Computed values

rev-vdW-DF2//r²SCAN+rVV10 run on amorphous SiO₂ surface with an OH density of 4.1 nm⁻², reaction O-H* + Hf(MeCp)2Me2 → O-Hf(MeCp)Me2* + MeCpH (Hf(MeCp)2Me2 = dimethylbis(methylcyclopentadienyl)hafnium), 1.45 nm² cell (remark: r2SCAN+rVV10 missed its lab check on barriers; one patch of a glass that a learned potential made; the saddle may be that of another motion; the slab has a lower form) finished: activation barrier (from the adsorbed state) = 1.29 eV, transition-state energy (relative to the separated reactants) = 0.35 eV
rev-vdW-DF2//r²SCAN+rVV10 run on silicon (100) surface in the 2×1 reconstruction with one hydrogen atom at each end of every dimer, etch step (*O)2(*SiH)SiF + HF(g) + H2O(g) → (*O)(*SiH)SiF2 + *OH + H2O(g) (HF breaking the Si-O back bond, with H2O as the proton's relay; O inserted in two of its back bonds), 1.18 nm² cell (remark: r2SCAN+rVV10 missed its lab check on barriers) finished: activation barrier (from the adsorbed state) = 0.69 eV, transition-state energy (relative to the separated reactants) = -0.14 eV, reverse barrier (from the adsorbed products) = 0.73 eV